{"formula": "AsMoSi", "sg": "P4/nmm", "xc": "DFT (PBEsol)", "incompressibility [GPa]": 177}